LaMg3As3 in R-3
functional: r2SCAN+rVV10
heat of formation: -1.05 eV atom⁻¹

MnAu6Ga in C2/m
functional: r2SCAN
heat of formation: -0.15 eV atom⁻¹

Mg2ZrPd in Cmcm
functional: r2SCAN
heat of formation: -0.32 eV atom⁻¹

C10H12Cl4CoN2 in P-1
functional: r2SCAN+rVV10
heat of formation: -0.28 eV atom⁻¹

Sc4RhIn12 in Im-3m
functional: r2SCAN
heat of formation: -0.37 eV atom⁻¹

SrPd3Si in P4/nmm
functional: r2SCAN
heat of formation: -0.72 eV atom⁻¹

MgPt2Sn2 in C2/m
functional: r2SCAN
heat of formation: -0.45 eV atom⁻¹

Tb6Co2Ga in Immm
functional: r2SCAN
heat of formation: -0.25 eV atom⁻¹

BaNi5As2 in Immm
functional: r2SCAN
heat of formation: -0.29 eV atom⁻¹

Rb4PuO5 in I4
functional: r2SCAN
heat of formation: -2.12 eV atom⁻¹

Mg5Pt4Ge in P4/mmm
functional: r2SCAN
heat of formation: -0.72 eV atom⁻¹

GaSn2 in C2/m
functional: r2SCAN
heat of formation: 0.21 eV atom⁻¹

NaBeInCl4 in P21/m
functional: r2SCAN+rVV10
heat of formation: -1.64 eV atom⁻¹

Zr3Te in P21/m
functional: r2SCAN
heat of formation: -0.48 eV atom⁻¹

Ca2Ir5B4 in Fmmm
functional: r2SCAN
heat of formation: -0.71 eV atom⁻¹

ErCu2Si2 in I4/mmm
functional: r2SCAN
heat of formation: -0.63 eV atom⁻¹

Pd8AgTe2 in C2/m
functional: r2SCAN
heat of formation: -0.21 eV atom⁻¹

Au8In2Bi in P-1
functional: r2SCAN
heat of formation: -0.06 eV atom⁻¹

RbGa3S5 in P21/c
functional: r2SCAN+rVV10
heat of formation: -1.03 eV atom⁻¹

Rh6InGa5 in Cmmm
functional: r2SCAN
heat of formation: -0.66 eV atom⁻¹

Li3Sm2DyTe6 in C2/m
functional: r2SCAN+rVV10
heat of formation: -1.53 eV atom⁻¹

Ca3Au4P2 in C2/m
functional: r2SCAN
heat of formation: -0.92 eV atom⁻¹

KLi2AsBr6 in R-3
functional: r2SCAN+rVV10
heat of formation: -1.26 eV atom⁻¹

Ac2ZnPtO6 in P21/c
functional: r2SCAN
heat of formation: -2.45 eV atom⁻¹

LaCuI in P-3m1
functional: r2SCAN+rVV10
heat of formation: -0.90 eV atom⁻¹

K3In2I5 in C2/m
functional: r2SCAN+rVV10
heat of formation: -1.19 eV atom⁻¹

ScNiZn in Cmcm
functional: r2SCAN
heat of formation: -0.48 eV atom⁻¹

Cs3Bi2UTe6 in C2/m
functional: r2SCAN+rVV10
heat of formation: -0.91 eV atom⁻¹

Na3Mn2NpS6 in C2/m
functional: r2SCAN
heat of formation: -1.41 eV atom⁻¹

Y2Rh5GeB2 in P4/mbm
functional: r2SCAN
heat of formation: -0.84 eV atom⁻¹

PbCe2Br8 in C2/m
functional: r2SCAN+rVV10
heat of formation: -1.84 eV atom⁻¹

C18H12N6O4Zn in C2
functional: r2SCAN+rVV10
heat of formation: -0.18 eV atom⁻¹